tetragonal CuGaSnSe$_{4}$ in I$\bar{4}$, No. 82 by Boltzmann equation in r2SCAN -> Wigner coherence term as a fraction of the total lattice thermal conductivity at room temperature (r2SCAN, Boltzmann transport) 1.05 %, lattice thermal conductivity anisotropy ratio κ$_{max}$/κ$_{min}$ at room temperature (BTE, r2SCAN) 1.23, lowest directional κ$_{L}$ at room temperature (r2SCAN, phonon BTE) 4.95 W/(m K), mean ratio of phonon line width to phonon frequency at room temperature (DFT-BTE, r2SCAN) 1.33 %, isotropic average of the lattice thermal conductivity tensor at room temperature (Boltzmann transport, r2SCAN meta-GGA) 5.32 W/(m K)
tetragonal AgIn$_{2}$AsS$_{2}$ in I$\bar{4}$m2, No. 119 by hybrid DFT (HSE06) -> theoretical direct band gap 0.80 eV
eta6-Cu$_{5}$Sn$_{4}$ in C2, No. 5 by DFT (r2SCAN) -> theoretical energy gap 0.00 eV
Bi2Si3O9 in P63/m, temperature: 300 by DFT (PBEsol) -> lattice thermal conductivity along the most conductive direction at room temperature from the Boltzmann transport equation with PBEsol 2.37 W/(m K), κ$_{l}$,avg (300 K, isotopically pure, BTE, PBEsol) 2.34 W/(m K), four-phonon scattering fraction for heat-carrying phonons at room temperature (BTE, PBEsol) 14.2 %, mean free path at which the normalised cumulative κ$_{ph}$ reaches 0.5 at room temperature in PBEsol BTE calculations 44.0 nm, a-axis lattice thermal conductivity at room temperature (BTE, PBEsol) 2.37 W/(m K), PBEsol phonon thermal conductivity in the b direction at room temperature from Boltzmann transport theory 2.37 W/(m K)